Calculations on RbK2IrO2 in Pnnm with r2SCAN shifted to the HSE06 gap yield a long-wavelength limit of the optical refractive index n_∞ of 1.95, an electronic dielectric constant of 3.79, an index of refraction n for 589 nm light of 2.05, a static electronic birefringence of 0.032, a Δn at 589 nm of 0.071 and a V-number of 10.

With r2SCAN+rVV10 shifted to the HSE06 gap, we obtain for Rb2HfBr2Cl4 in I4/mmm a long-wavelength limit of the optical refractive index n_∞ of 1.80, an electronic dielectric constant of 3.23, an index of refraction n for 589 nm light of 1.84, a static electronic birefringence of 0.036, a Δn at 589 nm of 0.043 and a V-number of 29.

With r2SCAN+rVV10 shifted to the HSE06 gap, we obtain for C12H9N2O5PV in P2_1/m a long-wavelength limit of the optical refractive index n_∞ of 1.86, an electronic dielectric constant of 3.46, an index of refraction n for 589 nm light of 1.92, a static electronic birefringence of 0.451, a Δn at 589 nm of 0.509 and a V-number of 16.

With r2SCAN+U shifted to the HSE06 gap, we obtain for Mn6O7F5 in Amm2 a long-wavelength limit of the optical refractive index n_∞ of 2.17, an electronic dielectric constant of 4.73, an index of refraction n for 589 nm light of 2.33, a static electronic birefringence of 0.323, a Δn at 589 nm of 0.279 and an energy at which direct absorption first reaches 1 per micrometre of 2.48 eV.

With r2SCAN shifted to the HSE06 gap, we obtain for Sc3TaO7 in C2221 a long-wavelength limit of the optical refractive index n_∞ of 2.08, an electronic dielectric constant of 4.33, an index of refraction n for 589 nm light of 2.13, a static electronic birefringence of 0.081, a Δn at 589 nm of 0.089 and a V-number of 34.

Calculations on Sr2NiH4 in Pmmn with r2SCAN shifted to the HSE06 gap yield a long-wavelength limit of the optical refractive index n_∞ of 2.37, an electronic dielectric constant of 5.61, an index of refraction n for 589 nm light of 2.59, a static electronic birefringence of 0.265, a Δn at 589 nm of 0.016 and an energy at which direct absorption first reaches 1 per micrometre of 1.58 eV.

Calculations on C16H16FNO3 in P2_1 with r2SCAN+rVV10 shifted to the HSE06 gap yield a long-wavelength limit of the optical refractive index n_∞ of 1.80, an electronic dielectric constant of 3.25, an index of refraction n for 589 nm light of 1.90, a static electronic birefringence of 0.357, a Δn at 589 nm of 0.474 and a V-number of 9.1.

Calculations on C6H6CeNO8S in P-1 with r2SCAN+rVV10 shifted to the HSE06 gap yield a long-wavelength limit of the optical refractive index n_∞ of 1.72, an electronic dielectric constant of 2.96, an index of refraction n for 589 nm light of 1.76, a static electronic birefringence of 0.294, a Δn at 589 nm of 0.342 and a V-number of 19.

Calculations on SrGeRuO6 in P-31c with r2SCAN shifted to the HSE06 gap yield a long-wavelength limit of the optical refractive index n_∞ of 2.38, an electronic dielectric constant of 5.66, an index of refraction n for 589 nm light of 2.43, a static electronic birefringence of 0.341, a Δn at 589 nm of 0.548 and an energy at which direct absorption first reaches 1 per micrometre of 1.73 eV.

Calculations on ZnInGaTe3S in P1 with r2SCAN+rVV10 shifted to the HSE06 gap yield a long-wavelength limit of the optical refractive index n_∞ of 2.82, an electronic dielectric constant of 7.94, an index of refraction n for 589 nm light of 3.29, a static electronic birefringence of 0.089, a Δn at 589 nm of 0.322 and an energy at which direct absorption first reaches 1 per micrometre of 2.03 eV.

Calculations on NaCrF6 in Pnma with r2SCAN+U shifted to the HSE06 gap yield a long-wavelength limit of the optical refractive index n_∞ of 1.68, an electronic dielectric constant of 2.81, an index of refraction n for 589 nm light of 1.73, a static electronic birefringence of 0.094, a Δn at 589 nm of 0.110 and a V-number of 16.

Calculations on KBaBi in P63/mmc with r2SCAN shifted to the HSE06 gap with spin–orbit coupling yield a long-wavelength limit of the optical refractive index n_∞ of 3.21, an electronic dielectric constant of 10.3, an index of refraction n for 589 nm light of 3.73, a static electronic birefringence of 0.126, a Δn at 589 nm of 0.350 and an energy at which direct absorption first reaches 1 per micrometre of 0.83 eV.

With r2SCAN+U shifted to the HSE06 gap, we obtain for CoV3(PO4)6 in P1 a long-wavelength limit of the optical refractive index n_∞ of 2.19, an electronic dielectric constant of 4.80, an index of refraction n for 589 nm light of 2.50, a static electronic birefringence of 0.065, a Δn at 589 nm of 0.078 and an energy at which direct absorption first reaches 1 per micrometre of 2.55 eV.

With r2SCAN shifted to the HSE06 gap, we obtain for Al4GeO8 in C2/m a long-wavelength limit of the optical refractive index n_∞ of 1.70, an electronic dielectric constant of 2.88, an index of refraction n for 589 nm light of 1.71, a static electronic birefringence of 0.032, a Δn at 589 nm of 0.032 and a V-number of 74.

Calculations on Zr11VO24 in Pmm2 with r2SCAN+U shifted to the HSE06 gap yield a long-wavelength limit of the optical refractive index n_∞ of 2.14, an electronic dielectric constant of 4.56, an index of refraction n for 589 nm light of 2.18, a static electronic birefringence of 0.103, a Δn at 589 nm of 0.111 and a V-number of 41.

With r2SCAN+rVV10 shifted to the HSE06 gap, we obtain for Tl4Ce3S8 in R-3m a long-wavelength limit of the optical refractive index n_∞ of 2.79, an electronic dielectric constant of 7.80, an index of refraction n for 589 nm light of 3.05, a static electronic birefringence of 0.000, a Δn at 589 nm of 0.033 and an energy at which direct absorption first reaches 1 per micrometre of 0.98 eV.